Calculated properties

Calculations on SiH3(NMe2) adsorbed on a free monolayer of MoSe2 (molecular adsorption, coverage 0.66 nm⁻²) with ωB97M-V//r2SCAN+rVV10 (remark: not checked against measurements) yield an E_slab+ads − E_slab − E_ads,free of -0.55 eV.
With RPBE + defect scattering theory, we obtain for the nitrogen–vacancy complex (N(i)–Va(Zr)) in ZrSi2 (Cmcm, #63) (remark: not checked against measurements) a Δρ0,avg/c in the dilute limit of 76.5 μΩ cm per at.%.
With HSE06 on r2SCAN geometries, we obtain for one Sn interstitial in porous carbon-doped oxide (SiCOH) with a methyl-to-Si ratio of 2/3 (q = 0, cell-to-cell mean) (remark: not checked against measurements; the glass is a bond-switching model) a migration energy barrier to a distance of 10 Å, referenced to the lowest site of 2.09 eV.
Calculations on the reaction Ru(tmm)(CO)3* → Ru(CH2C(CH)CH2)(CO)3* + H* on Ru(10-15) precovered with 2.4 tmm per nm² (1.69 nm² cell, tmm: trimethylenemethane) with r2SCAN+rVV10//rev-vdW-DF2 (remark: the same calculation in rev-vdW-DF2 missed its lab check on clean surfaces' barriers; a ligand is bound by another atom than usual; the barrier may be far too high, as the path may not begin at the reactant's lowest pose) yield an activation energy (Ea) relative to the adsorbed reactant state of 0.81 eV.
With RPBE at r2SCAN's lattice, we obtain for the aluminum–indium complex (Al(Zn)–In(Zn)) in ZnSe (charge 0, Cs symmetry, local vibrational mode: the 3rd highest of 3) a harmonic frequency calculated in the 64-atom host supercell with one k-point of 275 cm^-1.
Calculations on the fluorine–titanium complex (F(O)–Ti(Zr)) in monoclinic ZrO2 (P2_1/c, #14) (charge 0, spin 1/2, on the O site with 3 Zr at a mean 2.09 Å, about C1 symmetry, nucleus: F with 1 Ti at 2.14 Å and 2 Zr at 2.18 to 2.28 Å, part of the defect, 2.14 Å from the atom with the most spin) with r2SCAN on HSE06 geometries yield a spin density integrated over the atom's Voronoi cell of 0.015 electrons.
With DFT-r2SCAN, we obtain for a Zn atom (neighbours O at 1.87, 1.92, 1.96 and 2.21 Å; nearest metal Zn at 2.60 Å; 2.49 Å from the defect) at an O vacancy (charge +2; the missing O was bonded to 1 In and 2 Zn; nearest metals In at 2.2 Å, Zn at 2.3 Å, Zn at 2.5 Å, In at 3.2 Å and In at 3.7 Å) in amorphous In-Zn oxide (In:Zn = 5:1) (remark: not checked against measurements; a learned potential made the glass; without the cell's charged background, about 0.2 eV higher per unit of positive charge; with the core hole its sign may differ) an initial-state Zn 1s core-level binding energy shift relative to the Zn average in the defect-free film of 0.55 eV and an initial-state Zn 1s core-level binding energy shift relative to the same atom in the defect-free structure of 0.98 eV.
With r2SCAN+rVV10, we obtain for the reaction N-H* + As(NMe2)3 → N-As(NMe2)2* + HNMe2 (first ligand exchange) on β-Si3N4(0001) (NH2: 6.0/nm², NH: 6.0/nm²) (cell area 1.50 nm²) a ZPE contribution to Ea (from the adsorbed state) of -0.05 eV, a ZPE correction to the TS energy (relative to separated reactants) of -0.05 eV, a ZPE(adsorbed pre-reaction complex) − ZPE(separated reactants) of 0.00 eV and a zero-point contribution to the reaction energy, with reactants and products each at infinite separation of -0.01 eV.
With r2SCAN with half a core hole, we obtain for an O atom (of a hydroxyl; neighbours Zn at 1.99 Å (which has 4 O), Zn at 2.04 Å (4 O), Zn at 2.10 Å (5 O); H at 0.966 Å; 0.97 Å from the defect) at interstitial H (charge +1; as a hydroxyl; nearest metals Zn at 2.3 Å, Zn at 2.4 Å, Zn at 2.4 Å, Zn at 2.5 Å and Zn at 2.9 Å) in a-InZnO (In:Zn = 1:5) (1 eV line broadening, absolute energy scale set by the measured peak of ZnO) (remark: such values missed their lab check; a learned potential made the glass; includes a lasting rearrangement of the glass) an energy of the 5th of 5 peaks in the oxygen K-edge X-ray absorption spectrum of 546.8 eV.
Calculations on gaseous SiCl3Br (name: bromotrichlorosilane) with binary-encounter-Bethe (BEB) theory on G0W0 levels//ωB97X-D3(BJ) (remark: this method missed its lab check) yield a maximum total electron-impact ionization cross section of 16.5 Å².
Calculations on an O atom (bonded to 3 In and 1 Ga; 2.43 Å from the defect) at an O vacancy holding one H (charge -1; as H on metal; the missing O was bonded to 2 In and 1 Ga; nearest metals Ga at 1.5 Å, In at 2.0 Å, In at 2.6 Å, In at 3.2 Å and Ga at 3.2 Å) in a-InGaO (In:Ga = 2:1) with DFT-r2SCAN (remark: such values missed their lab check; a learned potential made the glass; it may ionize in a larger cell; metals trap two of the electrons, and in HSE06 such forms are almost never as stable as charge +1) yield an oxygen-17 quadrupolar coupling C_Q of 2.36 MHz and a quadrupolar asymmetry of 0.42.
With DFT-HSE06, we obtain for a calcium substitutional on aluminum (Ca(Al)) in GaAl7N8 (Cm, #8) (chemically ordered alloy, 2a site, 4 N neighbors, mean bond length 1.90 Å) a closest calcium–nitrogen distance, charge state +1 of 2.17 Å, a Δr(Ca) from the lattice site, q = +1 of 0.15 Å, a closest calcium–nitrogen distance, charge state 0 of 2.17 Å, a Δr(Ca) from the lattice site, q = 0 of 0.12 Å, a closest calcium–nitrogen distance, charge state -1 of 2.19 Å and a Δr(Ca) from the lattice site, q = -1 of 0.04 Å.
With HSE06 on r2SCAN+rVV10 geometries, we obtain for WS2 multilayer (6 layers, AbA/BcB/AbA/BcB/CaC/BcB stacking, bottom to top) (sites labeled bottom to top, uppercase for anions and lowercase for cations) (remark: not checked against measurements) a mean electrostatic potential at the atomic positions in layer 2 referenced to that in layer 1 (bottom layer counted first) of -41.1 mV, a mean electrostatic potential at the atomic positions in layer 3 referenced to that in layer 2 (bottom layer counted first) of 49.0 mV, a mean electrostatic potential at the atomic positions in layer 4 referenced to that in layer 3 (bottom layer counted first) of -49.4 mV, a mean electrostatic potential at the atomic positions in layer 5 referenced to that in layer 4 (bottom layer counted first) of -49.3 mV and a mean electrostatic potential at the atomic positions in layer 6 referenced to that in layer 5 (bottom layer counted first) of 41.2 mV.
With PBEsol ΔSCF on r2SCAN+rVV10 geometries, we obtain for a Si atom (bonded to H and 3 C) of intact adsorbed SiHMe3 on amorphous HfO2 bearing 6.7 fluorine atoms per square nanometer (coverage = 0.84/nm2) (remark: its lab check passed, but had no case like this; one small patch, and a learned potential made the glass; the surface is metastable, as it has a lower form) a Si 2p3/2 BE (vs. E_vac of the adsorbate-free surface, one-point calibration to experiment) of 106.29 eV.
With PBE0-D3(BJ)/SMD//B3LYP-D4, we obtain for the aqueous Al(OH)2(H2O)-OAl(OH)2(H2O) + H2PO4⁻ reaction (Al–O cleavage, Al2O3 cluster model) (1 M etchant, 3 more waters treated explicitly, bond from the metal to the incoming group forms first) (remark: this method missed its lab check; the metal has fewer neighbors than in many solids, so may react far more easily than its film; the metal may hold too few waters; ωB97M-V's barriers on metals are below measured ones; forms with a further bridge, which can be much lower, were left out) a Gibbs free energy barrier at 25 °C (largest rise from the reactants or any preceding minimum) of 22.5 kJ/mol and a common logarithm of the transition-state theory (TST) rate per bond per second in 1 molar etchant at 25 °C of 8.9.
Calculations on the reaction O-H* + O-Zn(OH)* → (O)2Zn* + H2O (condensation; following O-H* + ZnMe2 → O-ZnMe* + CH4 and then O-ZnMe* + H2O → O-Zn(OH)* + CH4; the grafted Zn is bonded to one O and two OH of the surface) on hydroxylated α-Al2O3(0001), with 15.3 bridging OH per nm² (cell area 1.37 nm²) with r2SCAN+rVV10 (remark: charges from the smooth valence density) yield a transition-state Bader charge of the reacting zinc atom of 1.28 e.
With DFT-r2SCAN, we obtain for near-interface O vacancy in SiO2/Si(110) (0.7 Å into the amorphous SiO2 from interface 1, total charge 0, reaction: Si-Si + H2 → Si-H + H-Si) (remark: one path at one site in one model; may include a change elsewhere in the stack; only H's modes are counted; not checked against measurements) a change in forward barrier height due to zero-point energy, for hydrogen of -0.024 eV, a ΔZPE of the forward barrier for D of -0.017 eV, a zero-point shift of the backward barrier, protium of -0.089 eV, a ZPE correction to the reverse activation energy (D) of -0.063 eV, a zero-point energy of the products minus that of the reactants, with hydrogen of 0.065 eV and a ZPE(final state) − ZPE(initial state), D isotope of 0.046 eV.
With ωB97M-V/SMD//B3LYP-D4, we obtain for the third intermediate in the aqueous cleavage of the Si-H bond of SiF3-H by NH2O⁻ (3 further explicit waters, etchant at 1 mol/L, associative path; at this point: adduct) a Wiberg bond index of the Si–H bond to the leaving group of 0.76, a partial charge on the central Si from IAO population analysis of 1.68 e and a leaving-hydrogen IAO charge of -0.32 e.
Calculations on an added In atom in a-Y2O3 (defect charge 0, energetically preferred site of each cell, arithmetic mean over cells) with PBEsol on r2SCAN geometries (remark: not checked against measurements; a learned potential made the glass) yield a solution energy relative to bulk In of 1.63 eV and an incorporation energy relative to an isolated In atom of -1.09 eV.
With PBEsol on HSE06 geometries, we obtain for a manganese substitutional on silicon (Mn(Si)) in zinc blende SiGe (F-43m, #216) (an ordered alloy, charge -2, spin 5/2, about Td symmetry, nucleus: Mn with 4 Ge at 2.46 Å, part of the defect and with the most spin) (remark: transition-metal guests' couplings missed their lab check; the orbital term is left out, and may be large) an A_iso(⁵⁵Mn) of -30.0 MHz and a ⁵⁵Mn anisotropic hyperfine coupling b (A∥ = a + 2b) of 0.00 MHz.
Calculations on the reaction O-SiMe2(NMe2)* + H2O → O-SiMe2(OH)* + HNMe2 (co-reactant's ligand exchange; following O-H* + SiMe2(NMe2)2 → O-SiMe2(NMe2)* + HNMe2; the grafted Si is bonded to one O of the surface) on a-SiO2 with 4.1 OH/nm² (1.45 nm² supercell) with HSE06-D3(BJ)//r2SCAN+rVV10 (remark: r2SCAN+rVV10 missed its lab check on barriers; a higher saddle may lie on the way; one patch of a glass that a learned potential made; the saddle covers only a later part of the step; the saddle covers only part of the step) yield an Ea,rev (largest minimum-to-saddle rise) of 0.97 eV.
Calculations on a Cl atom (in Cl3OW; bonded to W, and to 2 Co of the surface) of reacted WOCl4 (split into Cl3OW (on Co) and Cl (on Co)) on bare Co(0001) surface (coverage = 1.19/nm2) with PBEsol ΔSCF on r2SCAN+rVV10 geometries (remark: not checked against measurements; other products may be lower) yield a Cl 2p3/2 binding energy shift relative to Cl bonded to W in gas-phase WOCl4 (work function of the adsorbate-free surface added) of -1.95 eV.
With LAK ΔSCF on r2SCAN geometries, we obtain for an O atom (of a hydroxyl; neighbours Ga at 1.96 Å (which has 4 O), Ga at 2.23 Å (5 O), In at 2.38 Å (6 O); H at 0.970 Å; 0.97 Å from the defect) at an O vacancy holding two H (charge +2; as one H on metal and a hydroxyl; the missing O was bonded to 3 Ga; nearest metals Ga at 1.8 Å, Ga at 2.3 Å, Ga at 2.7 Å, Ga at 3.0 Å and Ga at 3.0 Å) in a-InGaO (In:Ga = 1:2) (remark: a learned potential made the glass; without the cell's charged background, about 0.2 eV higher per unit of positive charge) an O 1s binding energy relative to the average for oxygen in the defect-free film of 1.55 eV.
Calculations on germanium-doped c-BN (F-43m) (Ge on 3.12% of N sites, 2.7×10²¹ Ge atoms per cm³) (periodic dopant array, charge state q = 0, cell fixed to the undoped r2SCAN lattice, local symmetry 3m, no SOC) with DFT-r2SCAN (remark: not checked against measurements; another form is close in energy, and other methods may prefer it) yield a supercell magnetic moment per dopant atom of 1 Bohr magnetons, a magnetic moment of the germanium atom of 0.29 Bohr magnetons and a spin moment on the atoms adjacent to Ge of 0.28 Bohr magnetons.